Task: estimate the GGA-PBEsol result for C hopping along the Cu/TiN coincidence interface (Cu(111) ∥ TiN(111), Ti-terminated) (matched at 4:3 surface cells, rotated by 30°, TiN strained by -2.4% and -2.4%) (remark: the same calculation in r2SCAN missed its lab check; an idealized interface).
Answer: C interstitial migration barrier along [-101] 0.88 eV and C interstitial migration barrier along [1-21] 0.88 eV

Q: What does r²SCAN give for C diffusion along the coincidence interface of Ru(0001) with N-terminated wurtzite AlN(000-1) (matched at 4:3 surface cells, rotated by 30°, AlN strained by 0.5% and 0.5%) (remark: this method missed its lab check; an idealized interface)?
A: The C interstitial migration barrier along [2-1-10] is 1.55 eV and the C interstitial migration barrier along [01-10] is 1.55 eV.

Task: estimate the GGA-PBEsol result for grain-boundary diffusion of C along the (11-24)[1-100] symmetric tilt boundary of hcp Ru (remark: the same calculation in r2SCAN missed its lab check).
Answer: C interstitial migration barrier along [1-100] 1.82 eV and C interstitial migration barrier along [22-4-3] 1.47 eV

Q: What does RPBE give for C diffusion along the coincidence interface between Mo (110) and the Ta-terminated (0001) face of WC-type TaN (matched at 15:14 surface cells, rotated by 0.4°, TaN strained by 1.4% and -0.7%) (remark: the same calculation in r2SCAN missed its lab check; an idealized interface)?
A: The C interstitial migration barrier along [-111] is 2.77 eV and the C interstitial migration barrier along [1-12] is 2.77 eV.